compound; system; functional; remark; result
amorphous InGaZnO4 (cooled at 3 K/ps); "O atom (bonded to 1 In, 1 Ga and 1 Zn; 2.60 Å from the defect) at an O vacancy holding one H (charge -1; as H on metal; the missing O was bonded to 1 In, 1 Ga and 2 Zn; nearest metals Ga at 1.2 Å, Ga at 1.7 Å, Ga at 2.8 Å, Zn at 3.0 Å and In at 3.3 Å)"; r2SCAN meta-GGA; "not checked against measurements; a learned potential made the glass; it may ionize in a larger cell; metals trap two of the electrons, and in HSE06 such forms are almost never as stable as charge +1; without the cell's charged background, about 0.2 eV higher per unit of positive charge; with the core hole its sign may differ"; "initial-state O 1s binding-energy shift (relative to its element's mean in the defect-free film) -0.26 eV; initial-state O 1s binding-energy shift (relative to the same atom without the defect) 0.01 eV"
Si4O5N2 on Si(001); "Si atom (bonded to 1 H at 1.47 Å, 1 O at 1.62 Å and 2 N at 1.74 to 1.78 Å; 1.9 Å into the amorphous Si4O5N2 from the interface) in a stack"; HSE06 ΔSCF; "atoms' shifts narrowly missed their lab check; one small model of the interface; the frozen core made Si's shifts 12% too large in test molecules; includes this model's interface dipole"; core-level Si 2p binding-energy shift (relative to the mean line inside the Si) 2.69 eV
isolated neutral Na–Lu atom pair; lowest electronic state found, head-on collision, by centre-of-mass energy; scalar-relativistic r²SCAN; not checked against measurements; "distance of closest approach (at 1000 eV) 0.520 Å; distance of closest approach (at 3000 eV) 0.3571 Å"
amorphous mixed oxide of indium, gallium and zinc in the atomic proportions 1:3:2; "O vacancy (charge +1; the missing O was bonded to 2 Ga and 1 Zn; nearest metals Ga at 1.6 Å, Zn at 1.9 Å, Ga at 2.5 Å, Ga at 3.0 Å and In at 3.5 Å)"; r2SCAN meta-GGA; "not checked against measurements; a learned potential made the glass; it may ionize in a larger cell; this form is never the stable one in HSE06"; "standard deviation of the whole ESR pattern from In, Ga and H hyperfine splittings 111.8 mT; standard deviation of the whole ESR pattern from In, Ga and H hyperfine splittings (without the nucleus that adds most) 41.3 mT; participation ratio of the spin (as a share of a cell of about 170 atoms) 0.035"